{"formula": "Pt2TiO6", "sg": "P42/mnm", "case": "temperature: 300", "xc": "r2SCAN+U", "κL along c at 300 K (r2SCAN+U, phonon BTE) [W m-1 K-1]": 36.55}
{"formula": "Li16Hf8WMo7O48", "sg": "P1", "xc": "r2SCAN+U", "magnetic moment per atom [μB per atom]": 0.00}
{"formula": "Ta3Ge", "sg": "Pnma", "xc": "r2SCAN", "enthalpy of formation [eV/atom]": -0.24}
{"formula": "(001)-oriented Ta2WSi6 surface", "sg": "I4/mmm", "xc": "r2SCAN+rVV10", "WF [eV]": 4.30}